sinoite (Si2N2O) by PBEsol => largest normal-mode wavenumber at the simulation cell's Brillouin-zone center 1059 1/cm
Au5AgPd2Hf4 (#107), I4mm configuration, 40% heteroatomic pairs by HSE06 (remark: doubtful: it includes the strain energy of another functional's geometry) => E_f -0.69 eV atom⁻¹
BiBa4Te2I (#139) by mBEEF => E_f -1.81 eV atom⁻¹
TiNbC (P-3m1), P-3m1 order with 25% unlike pairs by r2SCAN+rVV10 (remark: doubtful: it includes the strain energy of another functional's geometry) => energy relative to the P-3m1 ordering with 12% unlike pairs 22.30 meV per atom